Calculated properties

Task: estimate the r²SCAN result for an In atom (bonded to 5 O; 3.48 Å from the defect) at an O vacancy (charge +2; the missing O was bonded to 1 In, 2 Ga and 1 Zn; nearest metals Ga at 2.2 Å, Ga at 2.2 Å, In at 2.3 Å, Zn at 2.7 Å and In at 3.3 Å) in non-crystalline InGaZnO4 (remark: not checked against measurements; a learned potential made the glass; without the cell's charged background, about 0.2 eV higher per unit of positive charge; with the core hole its sign may differ).
Answer: initial-state In 1s core-level binding energy shift relative to the In average in the defect-free film 0.53 eV and defect-induced initial-state shift in the In 1s binding energy of the same atom -0.20 eV